Calculated properties

r2SCAN+rVV10 gives melt-quenched amorphous Te83Ge10S7 (remark: a learned potential made the glass) a ρ of 5.437 g/cm^3, a Young's modulus of 19.0 GPa, an average coordination number of 2.40, an average bond distance of 2.735 Å and a formation energy of 0.0683 eV per atom.